First-principles data

compound	space group	theory	density of states at the Fermi level [per eV per atom]
TiNbZn	C2/m	r²SCAN	0.64
MnCu12Zn3	P4/mmm	r²SCAN	0.30